Calculated properties

Na4Br3I (#121) by PET-OMat-S (machine-learned potential) => formation energy per atom -1.55 eV/atom
RbNaI2O6 (Pm) by r2SCAN+rVV10 => calculated energy gap 2.82 eV
InTi3C (#65) by DFT (PBEsol) => formation energy per atom -0.56 eV/atom
sodium tetrachlorozincate (#65) by WC => volume 23.8 Å3/atom